compound, space group, case, theory, remark, formation enthalpy [eV]
trigonal palladium(II) sulfide (PdS), P-3m1, "neutral S vacancy (V_{S}), 36-atom supercell at +2% equibiaxial strain parallel to (0001), Pd-rich growth conditions", MACE-MPA-0 (machine-learned potential), -, -0.90
Cd4Al6O12Te, I-43m, "neutral Cd vacancy, 46-atom cell, from the pure elements", SOGGA, doubtful: it includes the strain energy of another functional's geometry, 5.65
Hf3SnN2, P63/mmc, "neutral Sn vacancy, 36-atom cell, from the pure elements", r²SCAN, -, 1.93
orthorhombic CsCuSe₃Zr, Cmcm, "neutral Cs vacancy (V_{Cs}), pure-element reservoirs, 36-atom supercell", r²SCAN+SOC, doubtful: it includes the strain energy of another functional's geometry, 2.79
trigonal potassium hexachloroniobate(IV) (K₂NbCl₆), P-3m1, "neutral native Nb interstitial (Nbᵢ), pure-element reservoirs, 27-atom supercell", rVV10, -, 0.51
orthorhombic ordered AlP₀.₂₅As₀.₇₅, Pmn2₁, "neutral As vacancy (V_{As}) (site 3 of 3), pure-element reservoirs, 32-atom supercell", PET-OMat-S (machine-learned potential), -, 3.64
monoclinic ordered Ga₀.₇₅Al₀.₂₅Sb, Pm, "neutral Sb vacancy (V_{Sb}) (site 4 of 4), pure-element reservoirs, 32-atom supercell", PET-MAD-S 1.6+D3(BJ) (machine-learned potential), -, 3.63
orthorhombic silver copper sulfide (AgCuS), Cmcm, "neutral Ag vacancy (V_{Ag}), pure-element reservoirs, 24-atom supercell", PBEsol+D3(BJ), doubtful: it includes the strain energy of another functional's geometry, 0.38
trigonal AgAl₅, P3m1, "neutral Al vacancy (V_{Al}) (site 2 of 10), supercell size: 48 atoms, chemical potential limit: Al-rich", r²SCAN+SOC, doubtful: it includes the strain energy of another functional's geometry, 0.44
cubic ordered Hf₀.₅Zr₀.₅Ta₂, F-43m, "neutral Hf-on-Zr antisite defect (Hf_{Zr}), pure-element reservoirs, 24-atom supercell", r²SCAN, -, 0.01
monoclinic Pb₄SSe₂Te, P2/m, "neutral Se-on-S antisite defect (Se_{S}), pure-element reservoirs, 32-atom supercell", r²SCAN+rVV10, -, 0.00
Rh3Cu5, R-3m, "neutral Rh-on-Cu antisite (site 3 of 3), 32-atom cell, Cu-rich", r²SCAN+SOC, doubtful: it includes the strain energy of another functional's geometry, 0.24
cubic NbSi, P2₁3, "neutral Nb vacancy (V_{Nb}), supercell size: 32 atoms, chemical potential limit: Si-rich", r²SCAN, -, 2.87
tetragonal CoSiTa₄, P4/mcc, "neutral Si vacancy (V_{Si}), pure-element reservoirs, 24-atom supercell", r²SCAN, -, 3.79
trigonal CsFeMo₂O₈, P-3, "neutral O vacancy (V_{O}) (4-fold site), pure-element reservoirs, 36-atom supercell", r²SCAN, not the ground state; doubtful, 4.47
InAl5P4Sb2, P3m1, "neutral Al-on-Sb antisite (next to 1 Al and 3 In), 48-atom cell, from the pure elements", HSE06, doubtful: it includes the strain energy of another functional's geometry, 0.63
Ni2Cu7, P-62m, "neutral Cu vacancy (11-fold site), 27-atom cell, Ni-rich", MACE-MPA-0 (machine-learned potential), -, 0.85
tetragonal Ag₆Al₂La, P4/mmm, "neutral Ag vacancy (V_{Ag}) (14-fold site), pure-element reservoirs, 36-atom supercell", PBEsol, -, 1.03
monoclinic Ge₂Ni₇PdSi₆, Pm, "neutral Ge-on-Ni antisite defect (Ge_{Ni}) (next to 2 Ni, 2 Pd and 6 Si), pure-element reservoirs, 32-atom supercell", PBEsol, -, 3.01
rhombohedral NOTi₆, R-3, "neutral Ti vacancy (V_{Ti}), pure-element reservoirs, 32-atom supercell", r²SCAN, -, 3.31
orthorhombic Ga₂O₄Sn, Ama2, "neutral He at an interstitial site (Heᵢ), pure-element reservoirs, 42-atom supercell", PBEsol, -, 0.30
tetragonal Ba₂CuGe₄Pt₃, P-4m2, "neutral Ge-on-Pt antisite defect (Ge_{Pt}) (5-fold site), pure-element reservoirs, 30-atom supercell", r²SCAN, -, 0.96
tetragonal AsCuGaPd₄, P4/mmm, "neutral Ga vacancy (V_{Ga}), pure-element reservoirs, 28-atom supercell", r²SCAN, -, 1.95
Bi₂S₃Sb₂Se₃, -, "neutral S-on-Bi antisite defect (S_{Bi}) (3-fold site) in a sheet, pure-element reservoirs, 30-atom supercell", SevenNet-l3i5 (machine-learned potential), -, 1.31
NbRu5NiAl5, I-4m2, "neutral Al vacancy (site 1 of 3), 24-atom cell, from the pure elements", vdW-DF-cx, doubtful: it includes the strain energy of another functional's geometry, 4.90
tetragonal AuGa₃Sc₄, P4/mmm, "neutral Sc-on-Ga antisite defect (Sc_{Ga}) (site 1 of 2), pure-element reservoirs, 32-atom supercell", PET-OMAD-S (machine-learned potential), -, 1.45
rhombohedral Ag₂Al₆Ga₃, R-3m, "neutral Ga-on-Ag antisite defect (Ga_{Ag}), pure-element reservoirs, 44-atom supercell", r²SCAN, -, 0.31
rhombohedral CaS₈SrY₄, R3m, "neutral native S interstitial (Sᵢ), pure-element reservoirs, 28-atom supercell", PET-OMat-S (machine-learned potential), -, 0.50
monoclinic AlAs₂Ga₄P₃, Cm, "neutral Al-on-As antisite defect (Al_{As}) (next to 2 Al and 2 Ga), pure-element reservoirs, 30-atom supercell", LDA, doubtful: it includes the strain energy of another functional's geometry, 3.11
tetragonal Al₁₁Hf₅, P4mm, "neutral H at an interstitial site (Hᵢ), supercell size: 32 atoms, chemical potential limit: Hf-rich", PET-OMAD-S (machine-learned potential), -, 0.12
Zr3NbCo8, Cm, "neutral Zr-on-Co antisite (site 4 of 4), 36-atom cell, from the pure elements", r²SCAN, -, 0.96
monoclinic ordered AlAs₀.₈Sb₀.₂, Cm, "neutral Al vacancy (V_{Al}) (site 5 of 5), pure-element reservoirs, 50-atom supercell", PET-OMat-S (machine-learned potential), -, 3.32